Cu (copper) (Fm-3m, cubic), Sb randomly substituted for Cu, concentration of 12.0 per 100 host sites by DFT (PBEsol) (remark: the lattice partly rebuilt itself on relaxing; a cell changed shape, which a film might not allow) → r.m.s. atomic displacement √⟨u²⟩ relative to the lattice sites 0.30 Å, maximum principal strain of any cell against the equal-volume ideal crystal, uncertainty up to 2 percentage points 6.0 %
Ir (iridium) (Fm-3m, cubic), As randomly substituted for Ir, concentration of 2.9 per 100 host sites by DFT (PBEsol) → r.m.s. atomic displacement √⟨u²⟩ relative to the lattice sites 0.02 Å, maximum principal strain of any cell against the equal-volume ideal crystal, uncertainty up to 2 percentage points 0.1 %